Calculated properties

Task: estimate the r2SCAN+rVV10 result for the reaction BuSH → SBu* + H* (by S-H scission; BuSH = butanethiol) on non-crystalline InGaZnO4 with 6.9 surface OH groups per square nanometer (1.16 nm² supercell) (remark: one patch of a glass that a learned potential made; the slab has a lower form).
Answer: length of the new H-O bond in the product 0.98 Å and length of the new S-Ga bond in the product 2.25 Å

Q: What does r2SCAN+rVV10 give for the reaction O-H* + MoO2Br2 → O-MoOBr2(OH)* on amorphous Al2O3 with 7.2 OH per nm² (1.11 nm² cell) (remark: one patch of a glass that a learned potential made; the slab has a lower form)?
A: The length of the new H-O bond in the product is 0.99 Å and the length of the new Mo-O bond in the product is 2.37 Å.

Task: estimate the r2SCAN+rVV10 result for the reaction CF3COOH → O2CCF3* + H* on non-crystalline HfO2 with 6.7 surface OH groups per square nanometer (1.19 nm² supercell) (remark: one patch of a glass that a learned potential made; other bonds change too).
Answer: length of the new H-O bond in the product 0.97 Å and length of the new O-Hf bond in the product 2.30 Å

Q: What does r2SCAN+rVV10 give for the reaction O-H* + MoO2Br2 → O-MoOBr2(OH)* on non-crystalline SiO2 with 4.1 surface OH groups per square nanometer (1.45 nm² supercell) (remark: one patch of a glass that a learned potential made; the slab has a lower form)?
A: The length of the new H-O bond in the product is 1.03 Å and the length of the new Mo-O bond in the product is 1.95 Å.